Simulation summary

At the LDA level, LaTlSeTe (11-20) (space group R3m, rhombohedral) (8.9 Å thick film) shows a CBM depth below vacuum of 3.2 eV.
Measurements on CuInS2 (chalcopyrite, I-42d) find an electron affinity of 4.04 eV. According to BLYP, copper indium disulfide (110) (space group Pnma, orthorhombic) (9.2 Å thick film) has a CBM depth below vacuum of 4.3 eV.
According to PBEsol, monoclinic iron(III) arsenate (001) (11.0 Å thick film) (remark: not the ground state) has a CBM depth below vacuum of 5.7 eV.
According to r²SCAN, a nanosheet of AuCoF$_6$ (space group P-1, triclinic) (1 layer thick) has a CBM depth below vacuum of 7.3 eV.
At the HLE17 level, the (110) surface of HgZnSSe (space group P2221) (8.1 Å film) shows a CBM depth below vacuum of 5.2 eV.
According to HSE06, Lu$_2$ZrO$_5$ (001) (space group Cmcm, orthorhombic) (10.7 Å thick film) has a CBM depth below vacuum of 1.1 eV.
Measurements on CuGaSe2 (I-42d) find an electron affinity of 4 eV. According to PBEsol+D3, the (110) surface of chalcopyrite CuGaSe2 (space group I-42d) (4.0 Å film) has a CBM depth below vacuum of 3.5 eV.
According to r²SCAN, HgAlSCl (11-20) (space group P3m1, trigonal) (9.1 Å thick film) has a CBM depth below vacuum of 3.5 eV.
According to PBEsol, Sc$_2$Zr$_2$O$_7$ (110) (space group C2/m, monoclinic) (10.6 Å thick film) has a CBM depth below vacuum of 2.9 eV.
At the r²SCAN+rVV10+SOC level, a sheet of Sn2PtSe6 (space group P-31m) (1 layer) shows a CBM depth below vacuum of 4.6 eV.
In experiments on AgCl (Fm-3m), the electron affinity is 3 eV. According to PBEsol, silver monochloride (100) (space group P4$_2$/mnm, tetragonal) (14.1 Å thick film) has a CBM depth below vacuum of 5.0 eV.
At the HSE06 level, SrSnS$_2$ (010) (space group P2$_1$/m, monoclinic) (10.4 Å thick film) shows a CBM depth below vacuum of 3.0 eV.
According to r²SCAN+D4, ordered In$_{0.8}$Al$_{0.2}$As$_{0.6}$Sb$_{0.4}$ (010) (space group Cm, monoclinic) (6.5 Å thick film) has a CBM depth below vacuum of 4.4 eV.
At the r²SCAN+rVV10 level, a sheet of Hf3S2SeTe3 (space group P31m) (2 layers) shows a CBM depth below vacuum of 4.7 eV.
According to r²SCAN, the (100) surface of InAl2NP2 (space group I-4m2) (7.5 Å film) has a CBM depth below vacuum of 4.0 eV.
At the TASK level, a nanosheet of SrPb$_2$O$_2$Cl$_2$ (space group C2/m, monoclinic) (3 layers thick) shows a CBM depth below vacuum of 2.1 eV.
At the r²SCAN level, the (001) surface of RbO3 (space group P21/c) (7.4 Å film) shows a CBM depth below vacuum of 3.6 eV.
According to HSE06, Rb$_2$AgCl$_7$ (010) (space group C2/m, monoclinic) (10.3 Å thick film) has a CBM depth below vacuum of 6.0 eV.
At the HSE06@PBE level, ordered Ga$_{0.8}$Al$_{0.2}$As (010) (space group Cm, monoclinic) (4.0 Å thick film) shows a CBM depth below vacuum of 3.4 eV.
At the r²SCAN level, $\mathrm{V_{Te}}^{×}$ in a sheet of SiBiTe$_3$ (supercell size: 30 atoms) (remark: doubtful) shows a CBM depth below vacuum of 4.3 eV.
At the PBEsol level, the (11-20) surface of Hg2ZnSTe2 (space group P3m1) (8.7 Å film) shows a CBM depth below vacuum of 4.3 eV.
According to HSE12, pyroxene-type iron metagermanate (001) (5.0 Å thick film) (remark: doubtful: this k-mesh is coarse for a metal) has a CBM depth below vacuum of 3.4 eV.
At the r²SCAN+rVV10 level, the (110) surface of Al2GeSe (space group I-42d) (4.1 Å film) shows a CBM depth below vacuum of 3.7 eV.
According to BEEF-vdW, the (100) surface of YZnSbO (space group P4/nmm) (4.0 Å film) has a CBM depth below vacuum of 3.2 eV.